Formula  Case  Theory  Result
first transition state for hydrolysis of the Ge-Si bond of the SiGe cluster model GeF3-SiH3 in aqueous solution  3 further explicit waters, in pure water, associative path; at this point: Ge-O forms and 2 H transfers  ωB97M-V/SMD//B3LYP-D4  WBI(Ge–Si_leaving) 0.90; IAO atomic charge at the Ge centre 1.47 e; IAO charge q(Si) of the leaving atom 0.46 e; Wiberg bond index of the forming Ge–O bond 0.17
second transition state in the aqueous cleavage of the Ge-Si bond of GeH(OH)2-SiH3 (a cluster model of SiGe) by F⁻ with NH4⁺  3 further explicit waters, etchant at 1 mol/L, its parts already together, associative path; at this point: Ge-Si breaks  ωB97M-V/SMD//B3LYP-D4  WBI(Ge–Si_leaving) 0.12; IAO atomic charge at the Ge centre 1.51 e; IAO charge q(Si) of the leaving atom -0.27 e
third transition state in the aqueous oxidation of the Ge-Si bond of Ge(SiH3)(OH)2-SiH3 (a cluster model of SiGe) by H2O2 with NH3  3 further explicit waters, etchant at 1 mol/L, its parts already together, multistep oxidation; at this point: Ge-O forms, O-O breaks and H transfer  ωB97M-V/SMD//B3LYP-D4  WBI(Ge–Si_leaving) 0.25; IAO atomic charge at the Ge centre 0.52 e; IAO charge q(Si) of the leaving atom 0.90 e; Wiberg bond index of the forming Ge–O bond 0.11
first transition state in the wet etching of SiGe by F⁻(aq), modeled as Ge-Si bond breaking in the GeH2F-SiH3 cluster  3 further explicit waters, etchant at 1 mol/L, direct path with no adduct; at this point: Ge-F forms, Ge-O forms and Ge-Si breaks  ωB97M-V/SMD//B3LYP-D4  WBI(Ge–Si_leaving) 0.22; IAO atomic charge at the Ge centre 1.19 e; IAO charge q(Si) of the leaving atom -0.25 e